{"compound": "Cd3Hg2Se5", "space_group": "Imm2", "method": "DFT (r2SCAN)", "bulk modulus B [GPa]": 51}
{"compound": "tetragonal Zr2MnIr2NiAl2", "space_group": "P-4m2", "method": "DFT (r2SCAN)", "formation energy per atom [eV per atom]": -0.72}
{"compound": "gamma-magnesium hydride", "system": "-1.6% [010] uniaxial strain", "method": "vdW-DF-cx", "electron band mass [m₀]": 0.52}
{"compound": "rhombohedral Ag3AsS3Te", "space_group": "R3m", "method": "DFT (r2SCAN)", "volume per atom [Å^3/atom]": 34.0}
{"compound": "tetragonal Rb2Sc2Bi2S", "space_group": "I4/mmm", "method": "LAK", "electronic DOS in a window of about ±0.2 eV centered on the Fermi energy [states/eV per atom]": 0.184}
{"compound": "trigonal MgZn2SeTe2", "space_group": "P3m1", "method": "mBJ", "harmonic average of the effective mass of holes over crystal directions [m₀]": 0.428}
{"compound": "BaCaMnO4", "space_group": "I4mm", "method": "PBEsol+U", "maximum atom-resolved spin moment [μ_B]": 3.003}
{"compound": "monoclinic LaAu3As2", "space_group": "C2/m", "method": "PET-OMAD-S (machine-learned potential)", "bulk modulus B [GPa]": 78}